First-principles data

With B2GP-PLYP-D3(BJ)//ωB97X-D3(BJ), we obtain for Br⁻ production by DEA to gas-phase GaHBr₂ with GaHBr as the neutral fragment (remark: not checked against measurements) a thermodynamic threshold (T = 0 K) of 0.49 eV.